DFT results

Within dielectric-dependent PBE0, the a-B0.7Nb0.3O1.8/4H-SiC interface (remark: a learned potential made the glass) is found to have a calculated band-gap energy of the gate insulator of 6.828 eV.

amorphous Ti0.8Zr0.2O1.22N0.52 on 4H-SiC was studied in dielectric-dependent PBE0 (remark: a learned potential made the glass), where its calculated band-gap energy of the gate insulator equals 3.262 eV.

amorphous La0.7Sc0.3O1.09N0.27 on 4H-SiC was studied in dielectric-dependent PBE0 (remark: a learned potential made the glass), where its calculated band-gap energy of the gate insulator equals 3.802 eV.

the a-Al0.9Y0.1O1.5/1L molybdenum disulfide interface was studied in dielectric-dependent PBE0 (remark: a learned potential made the glass; this method failed its lab check), where its calculated band-gap energy of the gate insulator equals 7.048 eV.

amorphous Dy2Si2O7 on GaN was studied in dielectric-dependent PBE0 (remark: a learned potential made the glass; 4f levels left out), where its calculated band-gap energy of the gate insulator equals 7.259 eV.

Within dielectric-dependent PBE0, amorphous La0.7Lu0.3O1.09N0.27 on GaN (remark: a learned potential made the glass) is found to have a calculated band-gap energy of the gate insulator of 3.497 eV.

Within dielectric-dependent PBE0, amorphous Hf0.9Mg0.1O1.9 on GaN (remark: a learned potential made the glass) is found to have a calculated band-gap energy of the gate insulator of 5.991 eV.

amorphous Sr2Tb2O5 on GaN was studied in dielectric-dependent PBE0 (remark: a learned potential made the glass; 4f levels left out), where its calculated band-gap energy of the gate insulator equals 4.953 eV.